At the PBEsol level, cubic Laves phase Ni2Ca (on the lattice of YNi2) shows an average distance from each atom to its closest neighbor of 2.643 Å and an average distance from the Ca site to its 16 nearest neighbors of 2.963 Å.